Simulation summary

GaN (wurtzite), (0001) layer biaxially strained by 0% | LDA (remark: the same calculation in r2SCAN+rVV10 missed its lab check) | ε$_{∞}$ perpendicular to c: 5.64 | ε$_{∞}$,∥: 5.82
wurtzite ZnO with S on 2.08% of the anion sites, stress-free, Zn48O47S cell | r2SCAN (remark: the same calculation in r2SCAN+rVV10 missed its lab check) | ε$_{∞}$ perpendicular to c: 4.38 | ε$_{∞}$,∥: 4.45
Be/Hf co-substituted wurtzite AlN with cation-site fractions of 4.17% Be and 4.17% Hf, unstressed, disorder represented by a single Al$_{44}$Be$_{2}$Hf$_{2}$N$_{48}$ quasirandom cell | r2SCAN+rVV10 (remark: this method missed its lab check) | ε$_{∞}$ perpendicular to c: 4.34 | ε$_{∞}$,∥: 4.56
wurtzite-structure GaN with 16.7% of its cation sites occupied by La, (0001) film, ε$_{xx}$ = ε$_{yy}$ = -2%, single SQS cell (Ga$_{40}$La$_{8}$N$_{48}$) | LDA (remark: the same calculation in r2SCAN+rVV10 missed its lab check) | ε$_{∞}$ perpendicular to c: 6.56 | ε$_{∞}$,∥: 6.81